Simulation summary

NbOI₂-structured monolayer NbOBr₂, after relaxation of an initially polar structure by HSE06 on r²SCAN+rVV10 geometries (remark: not checked against measurements) -> in-plane component of the 2D polarization 127 pC/m, cation effective charge over the full polar displacement 9.6 e
SnS-structured monolayer SnSe, uniaxial strain ε = +2% (armchair), other in-plane axis fixed, optimized from a polar initial guess by HSE06 on r²SCAN+rVV10 geometries (remark: not checked against measurements) -> in-plane component of the 2D polarization 330 pC/m, cation effective charge over the full polar displacement 4.7 e